Computed values

Task: estimate the r2SCAN ΔSCF on r2SCAN+rVV10 geometries result for a surface Ti atom (bonded to 5 O, and to O of the adsorbate; 1.6 Å below the adsorbate-free surface's top heavy atom) beside intact adsorbed EtOH on (001)-oriented anatase TiO2 after surface hydroxylation (4.7 × 10¹⁴ terminal OH groups/cm²) (at a coverage of 0.78/nm²) (remark: the real surface's full reconstruction is left out; less sure for a transition metal in a compound).
Answer: binding energy offset of the titanium 2p3/2 photoemission peak from the substrate's own peak 0.05 eV, initial-state contribution to the Ti 2p3/2 core-level shift relative to the substrate peak -0.14 eV and final-state term of ΔEB(Ti 2p3/2) relative to the substrate peak 0.19 eV